First-principles data

A vacancy of O next to interstitial H in alpha-Al2O3 (R-3c) (charge -1, atom: Al with 1 H at 1.78 Å and 4 O at 1.92 to 2.14 Å, 1.4 Å from the defect) was studied in r²SCAN ΔSCF (remark: such values missed their lab check, which had only other elements), where its core-level Al 2p binding-energy shift (relative to the perfect crystal) equals -1.22 eV, its initial-state part of the Al 2p shift (relative to the perfect crystal) equals -0.57 eV and its final-state (screening) part of the Al 2p shift (relative to the perfect crystal) equals -0.65 eV.